Task: estimate the PBEsol+D3 result for AgAuBr2Cl2 (P-1, no. 2) (remark: doubtful: it includes the strain energy of another functional's geometry).
Answer: energy relative to the composition-weighted average of AgAuCl4 and AgAuBr4 in their C2/c forms 2.060 meV per atom

Task: estimate the PBEsol+D3 result for Ag2Au2Br3Cl5 (P1, no. 1) (remark: doubtful: it includes the strain energy of another functional's geometry).
Answer: energy relative to the composition-weighted average of AgAuCl4 and AgAuBr4 in their C2/c forms -1.554 meV per atom